## Sn3GeO8 [C222], substitutional antimony impurity at the tin site (site 2 of 2), 1/9 substitution
AM05 results
computed max. energy gap near E_F: 1.200 eV
computed energy gap between occupied and unoccupied states: 0.000 eV

## K2MgH4Cr2O10 [P-1], substitutional bromine impurity at the oxygen site (site 3 of 5), 1/20 substitution
PBEsol results
computed max. energy gap near E_F: 2.401 eV
computed energy gap between occupied and unoccupied states: 0.188 eV

## CaSn2S4 [Ama2]
HSE06 results
computed max. energy gap near E_F: 2.236 eV
computed energy gap between occupied and unoccupied states: 2.236 eV

## thorium disulfide [Fm-3m]
N12 results
computed max. energy gap near E_F: 2.652 eV
computed energy gap between occupied and unoccupied states: 2.652 eV

## InAl3N4 [Amm2], neutral vacancy on the aluminum sublattice (site 2 of 2), periodic cell with 32 atoms
RS-DDH results
remark: doubtful
computed max. energy gap near E_F: 1.005 eV

## Mg3Pb4S7 [R-3m]
r²SCAN+rVV10 results
computed max. energy gap near E_F: 0.238 eV
computed energy gap between occupied and unoccupied states: 0.238 eV

## Ag4SiO4 [P42/n], In substituting for Si, 1 in 4
HSE06 results
computed max. energy gap near E_F: 1.693 eV
computed energy gap between occupied and unoccupied states: 0.000 eV

## magnesium indium selenide [Fd-3m]
HSE06 results
computed max. energy gap near E_F: 1.825 eV
computed energy gap between occupied and unoccupied states: 1.825 eV

## Y3ScO6 [R-3], substitutional gallium impurity at the scandium site (site 1 of 2), 1/4 substitution
DD-r²SCANH results
computed max. energy gap near E_F: 7.269 eV
computed energy gap between occupied and unoccupied states: 7.269 eV

## Cd3Se2Te [P31m]
HSE06 results
computed max. energy gap near E_F: 1.300 eV
computed energy gap between occupied and unoccupied states: 1.300 eV

## RhBiS [P213], substitutional antimony impurity at the bismuth site, 1/8 substitution
evGW0@PBEsol results
computed max. energy gap near E_F: 0.929 eV
computed energy gap between occupied and unoccupied states: 0.929 eV

## In8P7Sb [R3m]
r²SCANh results
computed max. energy gap near E_F: 0.231 eV
computed energy gap between occupied and unoccupied states: 0.231 eV

## CaH4SeO6 [C2/c], neutral vacancy on the hydrogen sublattice (site 1 of 2), periodic cell with 24 atoms
r2SCAN results
remark: doubtful
computed max. energy gap near E_F: 2.844 eV

## wurtzite aluminum arsenide
r2SCAN results
computed max. energy gap near E_F: 2.114 eV
computed energy gap between occupied and unoccupied states: 2.114 eV
expt.: AlAs (cubic, F-43m): band gap = 2.16 eV (indirect)

## CsCdN3O6 [R3], neutral vacancy on the nitrogen sublattice, periodic cell with 33 atoms
HSE06 results
computed max. energy gap near E_F: 2.951 eV
computed energy gap between occupied and unoccupied states: 2.951 eV
net spin magnetic moment per cell: 1 μB
largest atomic spin magnetic moment: 0.368 μB

## MgZn6Se5Te2 [R3m]
r²SCAN+D3(BJ) results
computed max. energy gap near E_F: 0.762 eV
computed energy gap between occupied and unoccupied states: 0.762 eV